Simulation summary

Compound & Space group & Case & Theory & Remark & Result \\
\hline
monoclinic hafnium oxide & - & pair made of a Si-for-Hf substitution and a Ca-for-Hf substitution, charge -1, spin 1/2, about C1 symmetry, nucleus: Hf with 7 O at 2.02 to 2.33 Å, 3.54 Å from the atom with the most spin & DD-PBE0 on HSE06 geometries & this charge is never the stable one; the isotropic part lacks core polarization & ¹⁷⁷Hf Fermi contact hyperfine interaction -9.52 MHz; dipolar ¹⁷⁷Hf hyperfine coupling constant T (A∥ = a$_{iso}$ + 2T) 0.70 MHz \\
amorphous Ga2O3 & - & O atom (bonded to 3 Ga; 3.12 Å from the defect) at interstitial H (charge -1; as H on metal; nearest metals Ga at 1.5 Å, Ga at 2.5 Å, Ga at 2.8 Å, Ga at 3.0 Å and Ga at 3.2 Å) & r2SCAN & such values missed their lab check; a learned potential made the glass; usually not the lowest form at this charge; includes a lasting rearrangement of the glass & ¹⁷O QCC (C_Q) 4.81 MHz; asymmetry parameter η of the electric field gradient tensor 0.52 \\
alpha-alumina & R$\bar{3}$c & Ni at an interstitial site, spin state with total moment 1 μB for defect charge +3 and 2 μB for defect charge +2 & DD-r2SCAN & - & (+3/+2) charge transition level above the VBM 1.07 eV; (+3/+2) charge transition level below the CBM 9.08 eV \\
Si(100)-2×1 fully terminated by H–Si–Si–H dimers & - & reaction Si-H* + Al(NMe2)3 → Si-Al(NMe2)2* + HNMe2 (ligand exchange on a hydrogen-ended surface), 1.18 nm² supercell & transition-state theory on HSE06-D3(BJ)//r2SCAN+rVV10 with a ωB97M-V cluster correction & not checked against measurements & base-10 log of the elementary-step rate constant, in s⁻¹, from the adsorbed initial state at 100 °C 0.4; base-10 log of the elementary-step rate constant, in s⁻¹, from the adsorbed initial state at 200 °C 3.0; base-10 log of the elementary-step rate constant, in s⁻¹, from the adsorbed initial state at 300 °C 4.8; base-10 log of the elementary-step rate constant, in s⁻¹, from the adsorbed initial state at 400 °C 6.0 \\
anatase TiO2 & I41/amd & Zn on Ti's site, net spin 2 μB at charge +2 and 1 μB at charge +1 & HSE06 + one-dimensional multiphonon theory & the same atoms are lower as another defect; the carrier changes its orbital on the way; the host also self-traps holes; from an extrapolated curve; such values missed their lab check badly, and real capture can be far faster & direct NMP hole capture cross section, 300 K, charge state +1 1.7e-16 cm²; direct NMP hole capture cross section, 150 K, charge state +1 6.1e-17 cm²; direct NMP hole capture cross section, 450 K, charge state +1 3.1e-16 cm²; direct multiphonon hole capture coefficient at 300 K for the defect in charge state +1 1.6e-09 cm³/s; E$_a$(σ$_p$) near 300 K, q = +1 before capture 0.04 eV \\
N in place of O at the 180° domain wall on (010) in polar orthorhombic (Pca21) HfO2 & - & with the tetragonal pattern kept and the polar layers in register, at -2% biaxial strain across the polar axis, charge -1, defect at (0.25, 0.75, 0.25) of the non-polar parent's cell, 3-fold O site, one defect per 52 Å² of wall & r2SCAN on r2SCAN+rVV10 geometries & not checked against measurements; the wall slides freely from some places; the wall is held partway through a step, so it depends on the defects' spacing; uncorrected for its images' field, which can attract the wall & defect–wall interaction energy, with attraction counted as positive 0.304 eV \\
amorphous In-Zn-O with In:Zn = 1:1 & - & In atom (neighbours O at 2.13, 2.14, 2.19, 2.23 and 2.29 Å; H at 1.95 Å; nearest metal Zn at 3.12 Å; 1.94 Å from the defect) at an O vacancy holding two H (charge 0; as two H on metals; the missing O was bonded to 3 In; nearest metals In at 1.9 Å, In at 2.3 Å, In at 2.4 Å, Zn at 3.2 Å and Zn at 3.3 Å) & HSE06 on r2SCAN geometries & such values missed their lab check, which had only other elements; a learned potential made the glass; includes a lasting rearrangement of the glass & C_Q (e²qQ/h) of ¹¹⁵In 176 MHz; asymmetry parameter η of the electric field gradient tensor 0.14 \\
diamond-cubic germanium & - & substitutional S dopant, q = +2 & HSE06 & from a small supercell, whose images affect the defect strongly & diagonal element of the isotropic on-site force-constant matrix of S 5.7 eV/Å² \\
α-cristobalite SiO2(101) with 4.9 single silanols per nm² & - & band of the rock of CH2 bonded to C and O (the highest in wavenumber of 3 such; one mode per cell) at the reacting site after the step O-HfCl3* + glycol → O-HfCl2(OCH2CH2OH)* + HCl (earlier: HfCl4 binds at O-H and loses Cl as HCl), 1.6 nm² cell & r2SCAN+rVV10 & such values missed their lab check in r2SCAN+rVV10; the product may have lower forms & harmonic wavenumber 1121 cm⁻¹ \\
gas-phase reaction Zr(OMe)4(NMe3) → Zr(OMe)4 + NMe3 & - & - & a collision-limit estimate on PBE0-D3(BJ) & not checked against measurements & common logarithm of an upper bound on the high-pressure-limit rate constant in s⁻¹ at 200 °C 10.9; common logarithm of an upper bound on the high-pressure-limit rate constant in s⁻¹ at 300 °C 12.1; common logarithm of an upper bound on the high-pressure-limit rate constant in s⁻¹ at 400 °C 12.9 \\
SiClI* dissociation to SiI* and Cl* on C54-phase TiSi$_2$(131) with mixed Si/Ti termination (indexed with a < b < c) & - & - & RPBE//rev-vdW-DF2 & no saddle was found on the path & peak energy of the proposed reaction pathway with respect to the adsorbed reactant 0.00 eV \\
zero-bias MIM junction of FE HfO$_2$(001) (Pca2_1) with Ru(0001) on both sides & - & 8 cation planes thick, hcp Ru strained to fit the film, abrupt single-domain model, polarization counted from cubic fluorite, polarized from bottom to top, with one O moved from the film's outermost layer into the electrode at the bottom interface, one per 79 Å², neutral cell & LDA on r2SCAN+rVV10 geometries & the same calculation in r2SCAN+rVV10 missed its lab check; the electrode is strained by up to 6.4%; the moved atom left the layer that it was put in & energy to transfer that O atom into the electrode 3.33 eV \\